Computed values

Within r2SCAN+rVV10 + harmonic transition-state theory on rescaled rev-vdW-DF2 geometries and vibrations, diffusion of subsurface O toward the stepped Ru(10-15) surface (the most weakly bound atom of an adsorbed layer of 14.8 O atoms/nm² (15 per cell), with the others left on the surface, from its most stable site 2.15 to 4.3 Å deep to that up to 2.15 Å deep) (remark: not checked against measurements) is found to have a base-10 logarithm of the rate constant in s⁻¹ at 200 °C of -3.1, a base-10 logarithm of the rate constant in s⁻¹ at 300 °C of -0.3 and a base-10 logarithm of the rate constant in s⁻¹ at 400 °C of 1.7.